First-principles data

When BaAl2PtSi (I4mm) is calculated with optB86b-vdW, the formation energy is -0.7 eV/atom.
When KLaZr2O6 (Imm2) is calculated with MACE-MPA-0+D3(BJ) (machine-learned potential), the formation energy is -3.4 eV/atom.
We ran MS2 on trigonal GaAl₃As₃Sb (P3m1) and found that its formation energy is -0.4 eV/atom.
We ran DFT (PBEsol) on tetragonal RbMg₄SbBi₂ (P4/mmm) and found that its formation energy is -0.4 eV/atom.
When Mg3AlGaO6 (R3m) is calculated with MACE-MPA-0 (machine-learned potential), the formation energy is -2.6 eV/atom.
When monoclinic W₂GeSi₃ (C2) is calculated with DFT-LDA (remark: doubtful: it includes the strain energy of another functional's geometry), the formation energy is -0.2 eV/atom.
We ran DFT-LDA on trigonal In₂PBi (P3m1) and found that its formation energy is 0.0 eV/atom.
When rhombohedral Sr₂BiSbO₆ (R-3) is calculated with RPA@r2SCAN, the formation energy is -2.2 eV/atom.